Simulation summary

conversion of the ring species cyclo[C(CH)CCCCHCH]* to cyclo[C(C)CCCCHCH]* with release of H* onto Ru(10-15) / RPBE//rev-vdW-DF2 (remark: not checked against measurements) / ΔrE for separately adsorbed species 0.11 eV
reaction Mo((CH3)3CN)(N(CH3)2)2* → Mo(N(CH3)2)2* + (CH3)3CN* on Mo(321) / rev-vdW-DF2 (remark: this method puts whole depositions too far uphill) / ΔrE for separately adsorbed species -0.81 eV